Calculated properties

formula	space group	case	theory	remark	result
BHCl<sub>2</sub>/Cu(111)	-	-	detailed balance with unit sticking on optB88-vdW//rev-vdW-DF2	the same calculation in rev-vdW-DF2 missed its lab check on binding energies	log10 of the desorption rate constant in s⁻¹ (200 °C) 10.3; log10 of the desorption rate constant in s⁻¹ (300 °C) 11.4; log10 of the desorption rate constant in s⁻¹ (400 °C) 12.0
fluorinated bixbyite In2O3(111), with 10.1 F per nm²	-	surface In atom (bonded to 3 O and 3 F; 1.9 Å below the surface's top heavy atom; one of 3 alike)	PBEsol ΔSCF on r2SCAN+rVV10 geometries	its lab check passed, but had no case like this; one of several forms of this termination; its calibration, in a metal, may not carry over	core-level In 3d5/2 binding energy (from the vacuum level, calibrated to one measured line) 451.15 eV
BH<sub>3</sub>/CoSi<sub>2</sub>(111), clean surface, Si-Co-Si trilayer termination	-	not dissociated, surface concentration 0.91E14 cm-2	rev-vdW-DF2	not checked against measurements; counts from the monomer, though the vapour can be largely dimers	adsorption energy (negative if bound) -1.49 eV
(010)-oriented monoclinic HfO<sub>2</sub> between two (001)-oriented TiN electrodes with O added at an areal density of 7.5 nm⁻²	-	Hf atom (bonded to 8 O at 2.08 to 2.38 Å; 3.2 Å into the monoclinic HfO2(010) from the electrode's outer plane) in a stack	r2SCAN ΔSCF	atoms' shifts narrowly missed their lab check; one small model of the interface; the shift's zero is unsure by a few tenths of an eV; the frozen core made Hf's shifts 21% too large in test molecules	core-level Hf 4f binding-energy shift (relative to the mean line 3 to 5.5 Å from the metal in the monoclinic HfO2(010)) 0.26 eV
HfZrO<sub>4</sub> (hafnium zirconium oxide)	#7	H interstitial defect neighboring a F-on-O substitution, polar orthorhombic phase, Hf and Zr in alternate (001) planes, charge +1, spin 1/2, on the O site with 1 Hf and 2 Zr at a mean 2.11 Å, about C1 symmetry, nucleus: O with 2 Zr at 2.02 to 2.22 Å and 1 Hf at 2.08 Å, 2.22 Å from the atom with the most spin	r2SCAN on HSE06 geometries	this charge is never the stable one	quadrupole coupling eQVzz/h of ¹⁷O 1.36 MHz; net spin on the atom (in its Voronoi cell) 0.053 electrons
α-cristobalite SiO<sub>2</sub>(101) with 4.9 Q³ silanols/nm²	-	surface O atom (bonded to H and Si, and to Sn of the adsorbate; donating an H bond to O; 0.1 Å below the adsorbate-free surface's top heavy atom) beside the adsorbed product of the step Sn-O-H* + Hf(NMe2)4 → Sn-O-Hf(NMe2)3* + HNMe2 (earlier: SnCl4 binds at O-H and loses Cl as HCl, then H2O replaces the grafted group's Cl with OH, releasing HCl (three times)), at a coverage of 0.61/nm²	r2SCAN on r2SCAN+rVV10 geometries	the product may have lower forms	Bader charge of O (ground state) -1.46 e; Bader charge of O (with the core hole, counting its charge) -0.90 e
Si–Si scission by HF<sub>2</sub>⁻(aq) at Si(OH)F-Si in a Si(100) cluster model (edge site, H-terminated Si10 cage)	-	3 additional explicit water molecules, 1 M etchant, associative mechanism	ωB97M-V/SMD//B3LYP-D4	this method missed its lab check	gas-phase electronic part of the Gibbs energy barrier at 25 °C -130.0 kJ/mol; continuum solvation part of the Gibbs energy barrier at 25 °C 108.1 kJ/mol; zero-point part of the Gibbs energy barrier at 25 °C -3.2 kJ/mol; thermal enthalpy part of the Gibbs energy barrier at 25 °C 1.2 kJ/mol; entropic (-TΔS) part of the Gibbs energy barrier at 25 °C 51.7 kJ/mol
monoclinic HfO2	P21/c	Si on Hf's site, charge -1, spin 1/2, about C1 symmetry, nucleus: Hf with 7 O at 2.03 to 2.24 Å, 3.46 Å from the atom with the most spin	PBEsol on HSE06 geometries	the isotropic part lacks core polarization	isotropic ¹⁷⁷Hf hyperfine coupling a 16.4 MHz; axial ¹⁷⁷Hf hyperfine coupling b (A∥ = a + 2b) 0.98 MHz
a single Sn adatom on Ag(111)	-	-	transition-state theory on r2SCAN+rVV10	this method missed its lab check on barriers; only a scale, as the barrier is under 3 kT	rate per path of hopping in the easiest direction (25 °C) 1.4e+11 s⁻¹; rate per path of hopping in the easiest direction (100 °C) 2.1e+11 s⁻¹; rate per path of hopping in the easiest direction (250 °C) 3.6e+11 s⁻¹; rate per path of hopping in the easiest direction (400 °C) 4.7e+11 s⁻¹
Ru(CO)<sub>3</sub>* → Ru(CO)<sub>2</sub>* + CO* on Ru(10-15)	-	-	rev-vdW-DF2	this method puts whole depositions too far uphill	reaction energy (each species adsorbed separately) -0.32 eV
reaction CO* → C* + O* on Ni/Si-terminated NiSi(111) precovered with 13.0 Si per nm²	-	slab area 1.16 × 10⁻¹⁴ cm² per cell	optB88-vdW//rev-vdW-DF2	the same calculation in rev-vdW-DF2 missed its lab check on clean surfaces' barriers; the surface itself rearranges; the clean surface was searched harder than the layer	energy of the transition state less that on the clean surface, both relative to the gas 0.25 eV
interstitial oxygen in amorphous InGaZnO<sub>4</sub> quenched at 3 K/ps	-	at a site where it rests at charge 0 as a peroxide ion, with O bonded to Ga at 2.04 Å, Zn at 2.13 Å, In at 2.27 Å, and O bonded to In at 2.16 Å, In at 2.20 Å, Fermi level at the conduction band minimum, against ½O2	DD-PBE0	a learned potential made the glass; not checked against measurements, and a related check on crystals missed; a single hole may be bound too weakly; one site in one model	formation energy (charge -1) 0.08 eV
gas-phase dissociative electron attachment e⁻ + Nb(O)Me → NbMe⁻ + O	-	-	r2SCAN-D4//ωB97X-D3(BJ)	not checked against measurements; a ground state's spin is unsure	thermochemical threshold energy at 0 K 7.12 eV
amorphous In-Ga-Zn-O (In:Ga:Zn = 5:1:3)	-	Zn atom (neighbours O at 1.91, 1.97, 2.01 and 2.07 Å; nearest metal Zn at 3.07 Å), pristine structure from quench run 4	LAK ΔSCF on r2SCAN geometries	not checked against measurements; a learned potential made the glass	core-level Zn 2p binding-energy shift (relative to its element's mean in the defect-free film) -0.26 eV
TiN(111), with a full layer of O in the places of the next N, and H on one O in three	-	C atom (in C6H19N2Si, which has no bond to the surface; bonded to 3 H and N; C-N 1.49 Å; one of 3 alike) of reacted SiMe2(NMe2)2 (turned into C6H19N2Si (with H from the slab, with no bond to the surface)), coverage 1.08 per nm²	RPBE ΔSCF on r2SCAN+rVV10 geometries	not checked against measurements; an idealized termination; other products may be lower; the hole is probably overscreened in this small cell; a charge-transfer final state, so the main line may lie higher	core-level C 1s binding-energy shift (relative to C bonded to 3 H and N in gaseous SiMe2(NMe2)2, after adding the adsorbate-free surface's work function) -0.25 eV
ion-pair production in the gas phase (e + YCl<sub>3</sub>(AsH<sub>3</sub>) → YCl<sub>2</sub>(AsH<sub>3</sub>)⁺ + Cl⁻ + e)	-	-	r2SCAN-D4//ωB97X-D3(BJ)	not checked against measurements	thermochemical threshold energy at 0 K 7.70 eV
isolated Si⁰–Sc⁰ atom pair	-	lowest state found, impact parameter b = 0, vs. E<sub>cm</sub>	scalar-relativistic MP2	not checked against measurements	distance of closest approach (at 1000 eV) 0.4349 Å; distance of closest approach (at 3000 eV) 0.2786 Å
clean C54 TiSi<sub>2</sub>(001) surface	-	surface Si atom (bonded to 2 Si and 4 Ti, and to Ta of the adsorbate; 0.1 Å below the adsorbate-free surface's top heavy atom) beside reacted Ta(NMe2)5 (split into C8H24N4Ta (on Si and Ti) and C2H6N (on Ti)), at a coverage of 0.64/nm²	r2SCAN on r2SCAN+rVV10 geometries	the thin slab distorts; the surface is metastable, as it has a lower form; other products may be lower	Bader charge of Si (ground state) -0.74 e; Bader charge of Si (with the core hole, counting its charge) -1.26 e
MgNi<sub>2</sub>P (magnesium nickel phosphide)	#62	r2SCAN-optimized geometry, lattice parameters a > b > c	r2SCAN + Boltzmann transport with a constant relaxation time	this method missed its lab check on Hall coefficients for a constant mean free path; a component's sign depends on the scattering that is assumed; so anisotropic that a polycrystal's value can lie far from the mean	ordinary weak-field Hall coefficient at 295 K (negative if electron-like) (field along a) -2.51 ×10⁻¹⁰ m³/C; ordinary weak-field Hall coefficient at 295 K (negative if electron-like) (field along b) -1.51 ×10⁻¹⁰ m³/C; ordinary weak-field Hall coefficient at 295 K (negative if electron-like) (field along c) -4.10 ×10⁻¹⁰ m³/C; ordinary weak-field Hall coefficient at 295 K (negative if electron-like) (averaged over directions) -2.71 ×10⁻¹⁰ m³/C
Si(110) surface with all other sites capped by H	-	band of the bend of SiH bonded to three Si (4 modes per cell) at the reacting site before the step Cl* + H* → HCl(g) (at two bonded surface atoms (Ge-Cl and Ge-H)), computational cell 1.3 nm² in area	PBEsol	-	harmonic wavenumber (intensity-weighted mean) 585 cm-1
rock-salt MgO	-	Cr-on-Mg substitution	DD-RSH-CAM	this method missed its lab check on levels	zero phonon line (hole capture at charge 0) 5.56 eV; relaxation energy (hole capture at charge 0) 1.78 eV; mean phonon energy (hole capture at charge 0) 72 meV; lower bound on the Huang Rhys factor (hole capture at charge 0) 24.8; classical barrier to nonradiative capture (hole capture at charge 0) 2.01 eV; emission peak if radiative (hole capture at charge 0) 3.78 eV
gaseous CuH(vtms)	-	name: hydrido(vinyltrimethylsilane)copper	r2SCAN-D4//ωB97X-D3(BJ)	not checked against measurements	adiabatic ionization energy (the cation is rearranged) 7.57 eV; adiabatic electron affinity 0.55 eV; anion vertical detachment energy 0.80 eV
zinc-blende GaAs	F-43m	interstitial Ru	DD-RSH-CAM	a lower state may be missing; spin-orbit coupling matters here, and is left out; less sure for a partly filled d or f shell; a charge may not be stable; this method missed its lab check	transition level above valence band (+2/+1) 0.14 eV; transition level below conduction band (+2/+1) 1.43 eV
M-phase (P21/c) ZrO<sub>2</sub> (-101) film with 8 layers of metal ions and vacuum on both sides	-	+1.5% equibiaxial strain, adsorbate-free	r2SCAN+rVV10	not checked against measurements	mean bond length in cation layer 1 (counted from the surface, mean of both faces) 2.048 Å; mean bond length in cation layer 2 (counted from the surface, mean of both faces) 2.149 Å; mean bond length in cation layer 3 (counted from the surface, mean of both faces) 2.177 Å; mean bond length in cation layer 4 (counted from the surface, mean of both faces) 2.150 Å
SiHFBr⁺ formation from gas-phase SiHFClBr (e⁻ + SiHFClBr → SiHFBr⁺ + Cl + 2e⁻)	-	-	r2SCAN-D4//ωB97X-D3(BJ)	not checked against measurements	thermochemical threshold energy at 0 K 12.77 eV
Pca2₁ HfO<sub>2</sub> with Zr on 75% of cation sites, the dopants filling neighbouring cation planes one after another along b	-	uniform P → −P switching, O through the cation planes via Pbcm, unstressed Zr<sub>24</sub>Hf<sub>8</sub>O<sub>64</sub> cell	r2SCAN+rVV10	-	volume per cation site (at the transition state) 32.83 Å³; calculated band gap (at the transition state) 4.56 eV
reaction [Pt(NH<sub>3</sub>)(H<sub>2</sub>O)<sub>3</sub>]²⁺ ⇌ [Pt(NH<sub>3</sub>)(OH)(H<sub>2</sub>O)<sub>2</sub>]⁺ + H⁺ in aqueous solution	-	-	ωB97M-V/SMD//B3LYP-D4 with 12 explicit outer waters	this method missed its lab check; the method's mean absolute error on like measurements is 1.6 log units	pKa at 25 °C 3.2; standard Gibbs energy of reaction at 25 °C 18.2 kJ/mol
interstitial H near the interface of amorphous Al2O3 on β-Ga2O3(-201)	-	amorphous Al<sub>2</sub>O<sub>3</sub> layer, 1.1 Å away from interface 2, bonded to 1 oxygen when the charge is +1 and to 1 gallium when it is -1	HSE06	one site in one model; one charge is only metastable; the H stays a proton, with its electrons on the stack's own atoms; this method missed its lab check	transition level above valence band of β-Ga2O3 (+1/0) 5.30 eV; transition level below conduction band of β-Ga2O3 (+1/0) -1.11 eV; transition level above valence band of amorphous Al2O3 (+1/0) 4.59 eV; transition level below conduction band of amorphous Al2O3 (+1/0) 0.85 eV
gas-phase reaction Si2Cl6 + NH3 → SiCl3(NH2) + SiHCl3	-	-	transition-state theory on r2SCAN-D4//PBE0-D3(BJ)	not checked against measurements; the barrier from the reactants' complex may be much higher	log10 of the rate per molecule in s⁻¹ under 100 Pa of the co-reactant (200 °C) -10.8; log10 of the rate per molecule in s⁻¹ under 100 Pa of the co-reactant (300 °C) -8.4; log10 of the rate per molecule in s⁻¹ under 100 Pa of the co-reactant (400 °C) -6.6
Ga-site Mg with added H close to the a-Al<sub>2</sub>O<sub>3</sub>/a-InGa<sub>3</sub>Zn<sub>2</sub>O<sub>8</sub> interface	-	z = 2.3 Å into amorphous InGa<sub>3</sub>Zn<sub>2</sub>O<sub>8</sub>, with z = 0 at interface 1	HISS	one site in one model; shallow levels aren't counted	stable charge across the gap of amorphous InGa3Zn2O8 0.00 e
gaseous ZnHF	-	name: fluorohydridozinc	ωB97X-D3(BJ)	-	harmonic wavenumber (mode 1 of 4 in ascending order) 472 cm-1; harmonic wavenumber (mode 2 of 4 in ascending order) 476 cm-1; harmonic wavenumber (mode 3 of 4 in ascending order) 661 cm-1; harmonic wavenumber (mode 4 of 4 in ascending order) 2032 cm-1
amorphous gallium-zinc oxide (2:1 Ga:Zn)	-	Zn atom (bonded to 5 O at 1.88 to 2.29 Å), pristine structure from quench run 1	r2SCAN with semicore states	such values missed their lab check; a learned potential made the glass	quadrupole coupling C_Q of ⁶⁷Zn -33.6 MHz